Computed values

According to ωB97M-V//ωB97X-D3(BJ), the product complex of the gas-phase protolysis MoF6 + H2O2 → Mo(OOH)F5 + HF (singlet) (remark: not checked against measurements) has an enthalpy at 298 K relative to the separated reactants of -39.4 kJ/mol.